Calculated properties

- BaCo2Cr2O8 (R-3): PBE+U average volume per atom 12.8 A^3/atom
- InGe (I-4m2): DFT (PBE) electronic density of states near the Fermi level (within about 0.2 eV) 0.490 states/eV per atom, average band velocity magnitude at EF 10.47 10⁵ m/s
- ZrWMo2N4 (P2/m), under uniaxial strain of -1.5% in the [010] direction: DFT (PBEsol) electronic density of states near the Fermi level (within about 0.2 eV) 0.439 states/eV per atom, E_strain 3.236 meV/atom, uniaxial stress σ (positive in tension) -6.699 GPa
- WTiSeTe3 (P3m1), under an applied pressure of 3 GPa: DFT-LDA average volume per atom 21.9 A^3/atom